LAK run on Al₂B₃N₃P₂ in Cm finished: hole effective mass (harmonic mean over directions) = 0.444 m0
DFT (PBEsol) run on Li2TaNbO6 in R-3 finished: hole effective mass (harmonic mean over directions) = 1.706 m0, arithmetic mean of the Voigt and Reuss shear moduli = 99.43 GPa, E_VRH = 244.0 GPa, elastic stiffness constant C11 = 270.4 GPa, elastic stiffness constant C12 = 51.84 GPa
DFT (PBEsol) run on ScGaO₃ in C2/m (remark: doubtful) finished: hole effective mass (harmonic mean over directions) = 1.341 m0
DFT (PBEsol) run on KH2PO3S in Cm (remark: doubtful) finished: hole effective mass (harmonic mean over directions) = 7.111 m0
DFT (r2SCAN) run on Zn₄S₃Te in Cm, ε_biax = -3% in the (001) plane, all other strains zero (remark: doubtful) finished: hole effective mass (harmonic mean over directions) = 0.374 m0
mBJ run on ScAgTe₂ in R3m finished: hole effective mass (harmonic mean over directions) = 0.302 m0
DFT (PBEsol) run on Th₂N₂BrCl in P2₁/m, (001) biaxial strain, ε = +3% (remark: doubtful) finished: hole effective mass (harmonic mean over directions) = 1.107 m0
mBJ run on CsTlF2 in P4/mmm finished: hole effective mass (harmonic mean over directions) = 0.863 m0
PBE+D4 run on Mg₃Zn₂O₅ in C2/m (remark: doubtful) finished: hole effective mass (harmonic mean over directions) = 0.978 m0
DFT (PBE) run on LuAl₃O₆ in R3 finished: hole effective mass (harmonic mean over directions) = 2.394 m0, arithmetic mean of the Voigt and Reuss shear moduli = 100.3 GPa, E_VRH = 255.4 GPa, elastic stiffness constant C11 = 366.6 GPa, elastic stiffness constant C12 = 158.1 GPa
LAK run on Ca₂AuN in Fm3̄m, under 5 GPa finished: hole effective mass (harmonic mean over directions) = 0.276 m0
PBE+D3(BJ) run on InGa₇Se₈ in P3m1 finished: hole effective mass (harmonic mean over directions) = 0.184 m0